Relaxed structures from a DFT study of a free-standing 0.69 nm thick (100) film of Ni (Fm-3m); 4 atomic layers

They can include metastable forms, forms that only their symmetry keeps from distorting, and reference structures, such as a clean host or a free molecule. Many lattices were held, and may come from another functional.

A film (4 Ni atoms, net moment 2.7 μB), relaxed in PBEsol:
4
Lattice="2.4478 0 0 0 2.4478 0 0 0 20.2" pbc="T T F"
Ni 1.224 1.224 7.547
Ni 0 0 9.221
Ni 1.224 1.224 10.979
Ni 0 0 12.653
